First-principles data

- rhombohedral Na3Ag3W2O6F6 [R-3], oxygen on the fluorine site: HSE06 (remark: further charges may be stable) E(0/−1) - E_VBM 0.89 eV, E_CBM - E(0/−1) 3.13 eV
- Ag2B2SeS3 [C2], Se on S's site, site 2b at 0 0.3 0.5: r²SCAN with HSE06 band edges E(0/−1) - E_VBM 2.73 eV, E_CBM - E(0/−1) 0.02 eV